Calculated properties

Task: estimate the GFN1-xTB (tight binding) result for Co3PdSi4 (space group R3, no. 146).
Answer: volume per atom 12.3 A^3/atom

Task: estimate the GGA-PBE result for the (010) facet of NiPtV (space group Imm2, no. 44) (d_slab = 7.3 Å).
Answer: E_vac − EF 4.55 eV

Task: estimate the DFT-LDA result for CdSb (space group Pbca, no. 61).
Answer: cell parameter a 6.388 Å, cell length b 8.158 Å, c-axis lattice parameter 8.469 Å, crystallographic density Dx 7.049 g cm⁻³, average distance from each atom to its closest neighbor 2.773 Å and separation of the closest pair of atoms 2.773 Å
Measurements on CdSb (Pbca) find a = 6.47 Å (300 K, on the paper's own axes) and a density of 6.66 g/cm³.

Task: estimate the DFT-LDA result for a sheet of Bi2Sb2SeTe2S3.
Answer: conduction band minimum below the vacuum level 5.25 eV

Task: estimate the GGA-PBEsol result for the (001) facet of B20 CrSi (d_slab = 4.5 Å) (remark: doubtful).
Answer: E_surf 2.13 J m⁻²

Task: estimate the revPBE result for HfSi4Ti (space group C2/m, no. 12).
Answer: mean density of states in a window of roughly ±0.4 eV centred on EF 0.269 states/eV per atom

Q: What does GGA-PBEsol give for the (001) facet of CoPdSi2 (space group P21, no. 4) (d_slab = 13.8 Å)?
A: The mean density of states in a window of roughly ±0.2 eV centred on EF is 0.447 states/eV per atom.

Task: estimate the GGA-PBE result for Al3As4In (space group P-43m, no. 215).
Answer: crystallographic density Dx 4.132 g cm⁻³, average distance from each atom to its closest neighbor 2.512 Å, cell parameter a 5.839 Å and average nearest-neighbor distance around As (CN = 4) 2.530 Å

Task: estimate the GGA-PBEsol result for the (100) facet of alpha-SiZr (space group Pnma, no. 62) (d_slab = 10.4 Å).
Answer: average distance from each atom to its closest neighbor 2.559 Å, height difference between the highest and lowest nuclei in the film 8.831 Å and separation of the closest pair of atoms 2.427 Å

Q: What does DFT-LDA give for InN?
A: The heat of formation is -0.21 eV atom⁻¹.
In experiments on it, the formation enthalpy is -4.8 kcal/mol (298 K).

Q: What does PBE+D3(BJ) give for NbSe4W (space group P-3m1, no. 164)?
A: The mean density of states in a window of roughly ±0.4 eV centred on EF is 0.385 states/eV per atom.

Q: What does GGA-PBEsol give for Ga4Sb2AsP (space group P-42m)?
A: The bulk modulus B is 62 GPa.

Task: estimate the HSEsol result for a Mg-on-Cu substitution (Mg_Cu) in Cu2InO4Sc (space group P-3m1, no. 164) (with 12.5% magnesium).
Answer: calculated max. energy gap near EF 1.553 eV and calculated energy gap between occupied and unoccupied states 0.000 eV

Task: estimate the DFT-LDA result for a substitutional Ta atom (Ta_V) in V (space group Im-3m, no. 229) (1 out of 32).
Answer: mean density of states in a window of roughly ±0.4 eV centred on EF 1.603 states/eV per atom

Q: What does r²SCAN give for N2NbTa (space group Pc, no. 7)?
A: The bulk modulus B is 345 GPa.

Task: estimate the DFT-LDA result for a sheet of Bi6Te6Se2S (remark: doubtful: it includes the strain energy of another functional's geometry).
Answer: E_mix (reference: Bi2Te2Se and Bi2Te2S sheets of the same type) 2.378 meV per atom